In2PtSr2 in C2/m | DFT-r2SCAN | unscreened free-carrier plasma energy ħω_p: 3.41 eV | lowest principal unscreened plasma frequency: 1.97 eV | lowest plasmon excitation energy: 10.73 eV | −Re(ε)/Im(ε) at a wavelength of 633 nm: 0.18 | solar absorptivity of the opaque material: 42 % | visible light transmittance of a 10 nm film: 35 %
Ga2TeSeS in Cc | r2SCAN+rVV10 | stiffness matrix element C44: 26.7 GPa | stiffness matrix element C55: 23.3 GPa | stiffness matrix element C66: 14.0 GPa | stiffness matrix element C15: 1.5 GPa | stiffness matrix element C25: 0.6 GPa | stiffness matrix element C35: 2.2 GPa